Calculated properties

Task: estimate the rev-vdW-DF2 result for the reaction Ru(Me-amd)(CO)* → Ru(Me-amd)* + CO* on Ru(10-15) (Me-amd: N,N'-dimethylacetamidinate).
Answer: r(Ru···C) of the scissile bond in the transition structure 2.36 Å, magnitude of the TS imaginary frequency with the slab atoms held fixed 98 cm⁻¹, transition-state net Bader charge of the adsorbate -0.42 e and ZPVE correction to the forward barrier height -0.02 eV

Q: What does rev-vdW-DF2 give for the reaction Ru(Me-amd)(CO)2* → Ru(Me-amd)(CO)* + CO* on Al-terminated RuAl(100) (Me-amd: N,N'-dimethylacetamidinate) (remark: the saddle has no imaginary mode on a rigid slab; the barrier may be too low, as DFT didn't follow the whole path)?
A: The r(Ru···C) of the scissile bond in the transition structure is 3.12 Å, the transition-state net Bader charge of the adsorbate is -3.77 e and the ZPVE correction to the forward barrier height is -0.06 eV.